DFT results

According to r²SCAN+rVV10, RhTe<sub>3</sub> in P2<sub>1</sub>/c has a net magnetic moment of 0.00 μB/atom.
At the r²SCAN+rVV10 level, α-potassium hydrogen fluoride shows a net magnetic moment of 0.00 μB/atom.
At the r2SCAN meta-GGA level, PtSnO4 in I41md shows a net magnetic moment of 0.00 μB/atom.
According to r2SCAN meta-GGA, KCuZrF<sub>7</sub> in Cmcm has a net magnetic moment of 0.00 μB/atom.
According to r²SCAN+U, orthorhombic FeV<sub>2</sub>O<sub>4</sub> has a net magnetic moment of 0.00 μB/atom. As measured, FeV2O4 (spinel, Fd-3m) has a saturation moment per atom of 0.151 μB (4 K).
At the DFT (PBE) level, Cr<sub>3</sub>Se<sub>4</sub> in C2/m shows a net magnetic moment of 0.00 μB/atom.
At the r²SCAN+rVV10 level, Mn<sub>2</sub>PtTe<sub>3</sub>I<sub>2</sub> in P6<sub>3</sub>/mmc shows a net magnetic moment of 0.00 μB/atom.
At the r2SCAN meta-GGA level, Nb<sub>2</sub>MnB<sub>6</sub> in P6/mmm shows a net magnetic moment of 0.00 μB/atom.
At the r2SCAN meta-GGA level, Li3Sc2Mg2B2 in P-6m2 shows a net magnetic moment of 0.00 μB/atom.
According to r²SCAN+rVV10, LiEuInS<sub>3</sub> in Cmcm (remark: the magnetic order is undecided) has a net magnetic moment of 1.17 μB/atom.
At the r2SCAN meta-GGA level, NbTe<sub>2</sub>Br<sub>6</sub> in P-1 shows a net magnetic moment of 0.00 μB/atom.
At the rev-vdW-DF2 level, AuBrF in Ibam shows a net magnetic moment of 0.00 μB/atom.
According to r2SCAN meta-GGA, YWCo<sub>3</sub>B<sub>4</sub> in P2<sub>1</sub>/m has a net magnetic moment of 0.00 μB/atom.
According to r²SCAN+U, rhombohedral RbTiF₅ (rubidium titanium fluoride) in #167 has a net magnetic moment of 0.00 μB/atom.
At the DFT (PBEsol) level, KNi<sub>4</sub>As<sub>3</sub> in P4/mmm shows a net magnetic moment of 0.00 μB/atom.
According to HSE06+D3, pyrite-type osmium diselenide has a net magnetic moment of 0.00 μB/atom.